1. Zn7SSe6 [Imm2], S_Se (q = 0) (site 2 of 3), 28-site supercell: GW (G₀W₀@r2SCAN) calculated max. energy gap near E_F 2.715 eV, calculated energy gap between occupied and unoccupied states 2.715 eV
2. CoNbHfSi2 [C2/m], Zn_Si (next to 3 Co, 4 Hf, 1 Nb and 1 Si), 1 out of 12: DFT-HSE06 average DOS within approximately ±0.4 eV of the Fermi level 0.396 states/eV per atom
3. SnMnCa2Se4 [P2/m], Sn_Se (q = 0) (next to 3 Ca, 1 Mn and 2 Sn), 32-atom simulation cell, with respect to the elemental phases: DFT (LDA) (remark: doubtful: it includes the strain energy of another functional's geometry) energy of formation 3.17 eV
4. NiBa2Ge [R3m], (11-20)-oriented surface, 6.4-Å-thick slab: PET-OMat-S (machine-learned potential) surface energy 0.40 J/m^2
5. CuPd2Fe [P4/mmm], (110)-oriented surface, 5.8-Å-thick slab: DFT-HSE06 (remark: doubtful: the cells may be in different spin or electronic states, so their differences needn't come from the stated change) work function φ 4.44 eV
6. GaAlInP2As [C2]: GFN1-xTB (tight binding) average volume per atom 23.3 A^3/atom
7. LaNi4Zn2 [I4/mmm]: MACE-MPA-0 (machine-learned potential) average volume per atom 14.6 A^3/atom
8. Cu3Si [Pm-3m], (311) surface, 9.7 Å film: DFT-PBEsol work function φ 4.65 eV